DFT results

When cubic NaSrZnBi (space group F4̄3m, no. 216) is calculated with PBEsol (remark: doubtful: the gap is so narrow that the bands may be inverted), the electron effective mass is 0.20 electron masses.
We ran r2SCAN on hexagonal CsZnP (space group P6₃/mmc, no. 194) and found that its electron effective mass is 0.37 electron masses.
When rhombohedral CdZn₅Se₃S₃ (space group R3, no. 146) (superlattice with a 1 + 1 repeat) is calculated with TASK, the electron effective mass is 0.21 electron masses.
We ran r2SCAN on tetragonal Sr₂Y₂O₄IBr (space group P4mm, no. 99) (superlattice with a 1 + 1 repeat) and found that its electron effective mass is 0.51 electron masses.
We ran PBEsol on cubic InCl (space group Fm3̄m, no. 225) and found that its electron effective mass is 0.25 electron masses.
We ran PBEsol on α-AgGaO2 (space group R-3m) and found that its electron effective mass is 0.33 electron masses.
We ran TASK on MgZnSe2 (space group Cmmm) (1 + 1 superlattice) and found that its electron effective mass is 0.24 electron masses.
We ran rSCAN on monoclinic Li₃AgH₄S₄ (space group P2, no. 3) and found that its electron effective mass is 0.46 electron masses.
When monoclinic AgAuP₂O₄ (space group Pm, no. 6) (superlattice with a 1 + 1 repeat) is calculated with rev-vdW-DF2, the electron effective mass is 0.77 electron masses.
When fergusonite YNbO4 (space group C2/c) is calculated with MGGAC (remark: doubtful), the electron effective mass is 1.62 electron masses.
When Ba2H2O2BrCl (space group P3m1) (2 + 2 superlattice) is calculated with PBEsol+D3(BJ), the electron effective mass is 0.40 electron masses.
When cubic LiNbFePb (space group F4̄3m, no. 216) is calculated with PBEsol, the electron effective mass is 0.46 electron masses.
We ran PBEsol on CuPN2 (space group I-42d) and found that its electron effective mass is 0.42 electron masses.
When hexagonal PbMgSeTe (space group P6₃mc, no. 186) is calculated with SG4 (remark: doubtful), the electron effective mass is 0.31 electron masses.
When CaLaCuSe3 (space group P21/m) is calculated with SG4, the electron effective mass is 0.54 electron masses.
When RbAlAs (space group C2/m) is calculated with r2SCAN, the electron effective mass is 0.40 electron masses.